Computed values

compound, symmetry, case, theory, remark, result
IGZO, "P2/m, No. 10", "pair made of an aluminum dopant on a gallium site and a hafnium dopant on an indium site (AlGa–HfIn), Ga and Zn ordered in rows, charge +1, on the In site with 6 O at 2.17 to 2.23 Å, atom: O with 1 Al at 1.81 Å, 2 Zn at 2.01 to 2.02 Å and 1 Hf at 2.34 Å, 1.8 Å from the defect", r2SCAN ΔSCF, such values missed their lab check, O 1s core-level shift relative to the same site in the perfect crystal 0.37 eV; O 1s XPS chemical shift vs. the mean of all oxygen sites in the defect-free crystal 0.45 eV; O 1s initial-state CLS vs. the equivalent site in defect-free bulk 0.20 eV; ΔEB(O 1s) due to final-state effects (vs. the same site in the pristine host) 0.17 eV
gaseous RhCl2Br, -, name: bromodichlororhodium, r2SCAN-D4//ωB97X-D3(BJ), not checked against measurements; a ground state's spin is unsure, IE_v 9.42 eV; first adiabatic ionization energy 9.14 eV; vertical electron affinity 2.87 eV; adiabatic electron affinity 3.94 eV